{"formula": "Li₂LaSi₂", "sg": "P4/mmm, no. 123", "xc": "PET-OMAD-S (machine-learned potential)", "elastic stiffness coefficient c44 [GPa]": 37.36, "Poisson's ratio (Hill)": 0.232, "polycrystalline longitudinal sound velocity [km/s]": 4.765, "transverse elastic wave velocity in the polycrystal [km/s]": 2.816, "elastic-constant Debye temperature T_D [K]": 345.0}
{"formula": "ordered BaIrAl₃.₅In₀.₅", "sg": "P2/m, no. 10", "xc": "r²SCAN+D3(BJ)", "remark": "doubtful: it includes the strain energy of another functional's geometry", "E_form [eV per atom]": -0.5}
{"formula": "C₇H₄Cl₂Se", "sg": "P2₁/m, no. 11", "xc": "r²SCAN+D3(BJ)-ATM", "V/N [A^3/atom]": 14}
{"formula": "Ta5Re3", "sg": "P4/mmm", "xc": "PET-OMat-S (machine-learned potential)", "Hill shear modulus [GPa]": 123.3, "Hill Young's modulus E_H [GPa]": 318.5, "elastic stiffness coefficient c11 [GPa]": 428.9, "elastic stiffness coefficient c12 [GPa]": 171.1, "elastic stiffness coefficient c13 [GPa]": 175.9, "elastic stiffness coefficient c33 [GPa]": 386.2}
{"formula": "Mn₃Pd₄In", "sg": "I4/mmm, no. 139", "xc": "DFT (r2SCAN)", "remark": "not the ground state", "electronic density of states near the Fermi level (within about 0.2 eV) [states/eV per atom]": 0.323, "degree of spin polarisation around E_F [%]": -4.16, "largest local spin magnetic moment μ_spin [μ_B]": 4.200}
{"formula": "Ca₂Ni₃PdGe₂P₂", "sg": "C2, no. 5", "xc": "DFT (r2SCAN)", "mass density [g cm⁻³]": 5.966, "mean nearest-neighbour distance [angstrom]": 2.437, "a [angstrom]": 5.719, "lattice parameter b [angstrom]": 9.707, "unit cell dimension c [angstrom]": 5.714, "angle between the a and c axes of the conventional cell [deg]": 90.45}
{"formula": "SrSn2Se3", "sg": "Immm", "xc": "PET-OMAD-S (machine-learned potential)", "V/N [A^3/atom]": 28}
{"formula": "Nb₅WV₄", "sg": "P4/mmm, no. 123", "xc": "DFT (r2SCAN)", "E_form [eV per atom]": 0.0}
{"formula": "CaZr2Mo", "sg": "P4/mmm", "xc": "DFT (PBEsol)", "E_form [eV per atom]": 0.1}
{"formula": "CS₂", "sg": "Cmce, no. 64", "case": "at 0.5 GPa", "xc": "HSE06+D3", "calculated direct gap E_g,dir [eV]": 4.023, "orientationally averaged effective hole mass (harmonic average) [m_0]": 1.295, "median of the optical transition energies [eV]": 5.277}
{"formula": "CuNbO3", "sg": "R-3", "xc": "MACE-MPA-0 (machine-learned potential)", "lowest optical-branch frequency at the BZ center (negative for an imaginary mode) [cm⁻¹]": 70.66}
{"formula": "ordered Mg₀.₄Hg₀.₄Zn₀.₂Se", "sg": "Imm2, no. 44", "xc": "DFT (PBEsol)", "average electron effective mass [m_0]": 0.07}
{"formula": "Ca4TeSF4", "sg": "Cmmm", "case": "+2.4% uniaxial strain along [010], other dimensions held", "xc": "DFT (r2SCAN)", "lowest photon energy hν with α ≥ 10 μm⁻¹ [eV]": 3.616, "spectral reflectance at 589 nm [%]": 13.70, "n(589 nm)": 2.175, "imaginary refractive index (589 nm)": 0.000, "n(193 nm)": 1.679, "imaginary refractive index (193 nm)": 1.813}
{"formula": "ordered CuGa₀.₅Al₀.₅O₂", "sg": "P3̄m1, no. 164", "case": "+1.6% isotropic strain within the (0001) plane", "xc": "revTPSS", "remark": "doubtful", "orientationally averaged effective hole mass (harmonic average) [m_0]": 4.065}
{"formula": "CsGaBr₆", "sg": "P1, no. 1", "xc": "DFT (PBEsol)", "E_form [eV per atom]": -1.1}
{"formula": "Hf4MoSi3", "sg": "I4/mcm", "case": "+1.6% biaxial strain in the (110) plane", "xc": "WC", "electronic density of states near the Fermi level (within about 0.4 eV) [states/eV per atom]": 0.568}
{"formula": "Ca₃Fe₂PbO₉", "sg": "P3̄m1, no. 164", "xc": "DFT (r2SCAN)", "mass density [g cm⁻³]": 5.155, "mean nearest-neighbour distance [angstrom]": 1.993, "a [angstrom]": 5.366, "unit cell dimension c [angstrom]": 7.532, "average Ca-site bond length (12 nearest neighbors) [angstrom]": 2.704}
{"formula": "C₉H₇P₃", "sg": "P1̄, no. 2", "xc": "rVV10", "remark": "doubtful", "average electron effective mass [m_0]": 1.60}
{"formula": "NbVO₅", "sg": "P4/nmm, no. 129", "case": "uniaxial [001] strain of -1%", "xc": "DFT (r2SCAN)", "mean lateral strain ε_lat [%]": 0.192}
{"formula": "NiO", "sg": "I4/mmm, no. 139", "case": "moments aligned in the same direction", "xc": "r²SCAN+rVV10", "total magnetic moment per atom [Bohr magnetons per atom]": 1.0}
{"formula": "Cs4RbAuO2Se", "sg": "P4/mmm", "xc": "DFT (PBEsol)", "E_form [eV per atom]": -1.1}
{"formula": "W₃NbS₆Te₂", "sg": "Imm2, no. 44", "xc": "r²SCAN+D3(BJ)", "V/N [A^3/atom]": 20}
{"formula": "Co₂Pt₂NiAl₅", "sg": "Amm2, no. 38", "case": "uniaxial [010] strain of +1.2%", "xc": "DFT (PBEsol)", "remark": "doubtful", "largest local spin magnetic moment μ_spin [μ_B]": 0.263}
{"formula": "IrAuCd₂In₂", "sg": "P4/mmm, no. 123", "xc": "DFT (PBEsol)", "remark": "without LO-TO splitting", "highest-frequency Γ mode without LO–TO splitting [cm⁻¹]": 176}